First-principles data

α-quartz SiO2 (P3_221), nearest-neighbor Zr_Si–S_O pair, M_tot = 1 μ_B at q = +1, M_tot = 0 μ_B at q = 0 / HSE (remark: it has rearranged away from the named sites; such values missed their lab check) / Franck–Condon shift dFC in charge state +1, from the geometry of charge state 0: 1.49 eV / Franck–Condon shift dFC in charge state 0, from the geometry of charge state +1: 1.51 eV
reaction SiH3Cl* → SiH3* + Cl* on Si-terminated MnP-type RhSi(011) (axes b < a < c) precovered with 4.4 PF3 per nm², cell cross-section 1.58 nm^2 / optB88-vdW//rev-vdW-DF2 (remark: the same calculation in rev-vdW-DF2 missed its lab check on clean surfaces' barriers; it binds differently on the clean surface; the clean surface's value is doubtful) / ΔETS relative to the clean surface (gas-phase reference for both): 1.53 eV
clean Cu(100), ordered monolayer of the carboxylic acid C12H25NO2 (R-COOH → RCOO* + ½ H2, R = 11-aminoundecyl), molecules packed at 5.26 per nm², 2 to a cell / r2SCAN+rVV10 on rev-vdW-DF2 geometries (remark: not checked against measurements) / average reaction energy per adsorbate (uncoated surface and gas as reference, negative = favourable): -2.22 eV / surface work function prior to functionalisation: 4.66 eV
non-crystalline In-Zn oxide of metal composition In:Zn = 5:1, In atom (bonded to 5 O; 2.85 Å from the defect) at two interstitial H from a split H2 (charge 0; as one H on metal and a hydroxyl; the metals nearest to either H are In at 1.8 Å, Zn at 2.3 Å, Zn at 2.4 Å, In at 2.8 Å and In at 2.8 Å) / HSE06 on r2SCAN geometries (remark: such values missed their lab check, which had only other elements; a learned potential made the glass) / ¹¹⁵In quadrupolar coupling constant C_Q: -266 MHz
amorphous Ga-Zn oxide (Ga:Zn = 2:1), O atom (bonded to 3 Ga; 3.90 Å from the defect) at interstitial H (charge -1; as a hydroxyl; nearest metals Ga at 2.4 Å, Ga at 2.4 Å, Ga at 2.7 Å, Zn at 2.8 Å and Ga at 3.1 Å) / LAK on r2SCAN geometries (remark: such values missed their lab check; a learned potential made the glass; metals trap two of the electrons; includes a lasting rearrangement of the glass) / ¹⁷O quadrupole coupling constant (C_Q): 5.10 MHz
amorphous oxide with a metal composition of In:Ga:Zn = 1:3:2, O atom (bonded to 2 Ga and 1 Zn; 2.76 Å from the defect) (the lower in coupling of 2 such) at an O vacancy (charge 0; the missing O was bonded to 1 In and 2 Ga; nearest metals Ga at 1.6 Å, Ga at 1.8 Å, In at 2.5 Å, Ga at 3.0 Å and Zn at 3.2 Å) / LAK on r2SCAN geometries (remark: such values missed their lab check; a learned potential made the glass) / ¹⁷O quadrupole coupling constant (C_Q): 4.18 MHz
4H-SiC, nearest-neighbor O_i–Si_C pair, C(k) site, total magnetization 1 μ_B (q = +3) and 0 μ_B (q = +2) / HISS (remark: one charge is never the lowest (negative U); such values missed their lab check) / Eem for electron capture at q = +3 (vertical, if radiative): 2.83 eV / vertical photoionization energy for hole emission from charge state +3: 0.85 eV
cubic NiSi2 (Fm-3m), randomly distributed Cl_Si substitutional defects, 12.1 defects per 100 lattice sites, i.e. 18% of the Si sublattice / GGA-PBEsol (remark: the lattice partly rebuilt itself on relaxing; a cell changed shape, which a film might not allow) / density: 4.52 g/cm3 / volume change relative to the perfect crystal with the same number of lattice sites (uncertainty at least 0.5 percentage points): 10.2 %
α-Al2O3 (R-3c), nearest-neighbor O_i–La_Al pair, charge +2, spin 1, about C1 symmetry, nucleus: O with 1 O at 1.32 Å, 2 Al at 1.88 to 2.11 Å and 1 La at 2.60 Å, 5.15 Å from the atom with the most spin / r2SCAN on HSE06 geometries / ¹⁷O quadrupole coupling constant: -15.0 MHz / Voronoi spin population of the atom: 0.262 electrons
Al(N(CH3)2)(dmap) adsorbed on Al/Cu-terminated θ-CuAl2(101), dmap: 1-dimethylamino-2-propoxide / RPBE//rev-vdW-DF2 (remark: the same calculation in rev-vdW-DF2 missed its lab check) / formation energy referenced to solid Al and gas-phase CH4, H2O, NH3 and H2: 6.26 eV
one C atom on free-standing pristine monolayer 1H-WS2 / r2SCAN+rVV10 (remark: barely checked against measurements; a lower state that displaces an atom of the sheet isn't counted) / adsorption energy E_ads at the most favourable site (referenced to the free atom, positive means bound): 2.60 eV
C(CHC)CHCHCHCH ring adsorbed on Al/Ru-terminated RuAl(110) / RPBE//rev-vdW-DF2 (remark: the same calculation in rev-vdW-DF2 missed its lab check) / formation energy with CH4(g) and H2(g) as reference states: 9.02 eV
amorphous In-Zn oxide (In:Zn = 1:1), In atom (neighbours O at 2.05, 2.13 and 2.21 Å; nearest metal Zn at 2.95 Å; 2.86 Å from the defect) with the most spin in its sphere at an O vacancy holding one H (charge 0; as H on metal; the missing O was bonded to 2 In and 1 Zn; nearest metals Zn at 1.9 Å, In at 2.1 Å, In at 2.9 Å, In at 3.2 Å and In at 3.4 Å) / HSE06 on r2SCAN geometries (remark: not checked against measurements; a learned potential made the glass; it may ionize in a larger cell; this method's Ga and In couplings were 30 to 70% too small in two measured radicals; the isotropic part lacks core polarization; this form is never the stable one in HSE06) / a_iso(¹¹⁵In): 7496 MHz / weakest principal hyperfine coupling to the indium-115 nucleus: 7401 MHz / intermediate-magnitude principal value of the ¹¹⁵In hyperfine tensor: 7403 MHz / principal hyperfine parameter Aii of ¹¹⁵In (largest in magnitude): 7684 MHz
amorphous oxide with a metal composition of In:Ga:Zn = 2:3:1, O atom (of a hydroxyl; neighbours Ga at 1.88 Å (which has 4 O), In at 2.22 Å (5 O); H at 0.978 Å; 0.98 Å from the defect) at interstitial H (charge +1; as a hydroxyl; nearest metals Ga at 2.3 Å, Zn at 2.5 Å, In at 2.6 Å, Ga at 3.0 Å and In at 3.2 Å) / LAK with a full core hole on r2SCAN geometries (remark: such values missed their lab check; a learned potential made the glass) / defect-induced shift of the same atom's O K-edge onset: 1.97 eV / O K-edge absorption centroid shift relative to the same atom without the defect: 0.44 eV
the reaction CH3CH2I* → CH2CH2I* + H* on Rh(111) precovered with 5.0 I per nm², 1.01 nm² cell / harmonic transition-state theory on rev-vdW-DF2 (remark: this method missed its lab check on clean surfaces' barriers) / base-10 logarithm of the forward reaction rate constant in s⁻¹ at 200 °C: 1.9 / base-10 logarithm of the forward reaction rate constant in s⁻¹ at 300 °C: 3.7 / base-10 logarithm of the forward reaction rate constant in s⁻¹ at 400 °C: 5.0 / log10 γ (reaction probability per gas-phase collision with the surface, no blocking by the layer, 300 °C): -8.5
unpassivated Ge(100) p(2×2) surface with buckled dimers, reaction AlMe2* → AlMe* + Me* (further dissociation; following AlMe3 → AlMe2* + Me*; the grafted Al is bonded to two Ge of the surface), periodic surface cell, 1.28 nm² / HSE06-D3(BJ)//r2SCAN+rVV10 (remark: not checked against measurements) / activation barrier: 0.81 eV / Ea,rev: 1.04 eV